First-principles data

Crystal, Case, Method, Remark, "Common logarithm of an upper bound to k in s⁻¹ at 300 °C, N2 bath gas at 100 Pa"
gas-phase reaction RuH2(PF3)4 → Ru(PF3)4 + H2, -, a collision-limit estimate on r2SCAN-D4//PBE0-D3(BJ) with Lindemann falloff, not checked against measurements, 2.9
gas-phase reaction cyclo[C(CO)CHCHCHCH] → cyclo[CCHCHCHCH] + CO, -, a collision-limit estimate on ωB97M-V//PBE0-D3(BJ) with Lindemann falloff, not checked against measurements; the products need a change of spin, -8.6
gas-phase reaction Co(Me-amd)2 → Co(Me-amd) + Me-amd, "Me-amd: N,N'-dimethylacetamidinate", a collision-limit estimate on ωB97M(2)//PBE0-D3(BJ) with Lindemann falloff, not checked against measurements; a ground state's spin is unsure, -15.4
gas-phase reaction HfCpCl3 → HfCl3 + Cp, -, a collision-limit estimate on r2SCAN-D4//PBE0-D3(BJ) with Lindemann falloff, not checked against measurements, -18.2
the gas-phase reaction cyclo[C(CHCHO)CHCHCHCH] → cyclo[C(CHCO)CHCHCHCH] + H, -, a collision-limit estimate on CCSD(T)//PBE0-D3(BJ) with Lindemann falloff, not checked against measurements, -12.5
gas-phase reaction CH2CCHCHCHCCH → CHCCHCHCHCCH + H, -, a collision-limit estimate on r2SCAN-D4//PBE0-D3(BJ) with Lindemann falloff, not checked against measurements, -12.8